DFT-LDA run on cubic Rb3CrTe4 [I-43m], -1.5% isotropic strain within the (001) plane finished: density of electronic states g(E) within roughly 0.2 eV on either side of the Fermi level = 0.537 states/eV per atom, near-EF spin polarization = 99.60 %, maximum atom-resolved spin moment = 1.376 μ_B
SG4 run on Cs2LiRhF6 [Fm-3m] finished: cell volume per atom = 15.6 Å³ per atom
SCAN run on vacancy-ordered double perovskite Rb2TeBr6 [Fm-3m] finished: cell volume per atom = 35.1 Å³ per atom
DFT (PBEsol) run on Ru4Rh3Co [Pm], +1.6% biaxial strain in the (001) plane finished: lattice parameter a = 4.704 Å, length of lattice vector b = 2.715 Å, c = 8.370 Å, volumetric mass density = 11.99 g cm⁻³, average nearest-neighbour interatomic distance = 2.590 Å, shortest center-to-vertex distance in the Co coordination polyhedron = 2.565 Å
DFT (PBEsol) run on Ta2Nb2Ru5 [Immm] finished: elastic-constant Debye temperature TD = 377.7 K
TASK run on ZrMn2Pd9 [P4/mmm] finished: net magnetization = 0.76 μB per atom
HSE06@PBE run on tetragonal Ge3SnHf2O9 [P4/mmm], at 1.5 GPa finished: calculated energy gap = 2.83 eV
DFT (r2SCAN) run on hexagonal Pt2In [P63/mmc], at 10 GPa finished: lattice parameter a = 4.484 Å, c = 5.561 Å, volumetric mass density = 17.32 g cm⁻³, average nearest-neighbour interatomic distance = 2.653 Å, shortest center-to-vertex distance in the In coordination polyhedron = 2.589 Å, largest In–ligand distance in the first coordination shell = 2.938 Å
GW (G₀W₀@PBEsol) run on orthorhombic BaP2O4H4 [Ccce], +1% axial strain along [001] at fixed cross-section finished: calculated lowest direct band-gap energy E_dir = 7.692 eV
DFT (r2SCAN) run on tetragonal ZrIr2Au [P4/mmm], uniaxially strained by +2% along [001] finished: cell volume per atom = 16.3 Å³ per atom
DFT (PBEsol) run on monoclinic MgZn2Te3 [Cm] finished: total-energy difference E − E(ordered Cc) = 4.871 meV per atom
rVV10 run on trigonal VPt2SSe5 [P3m1], magnetic moments reversed on every other (10-10) plane finished: net magnetization = 0.00 μB per atom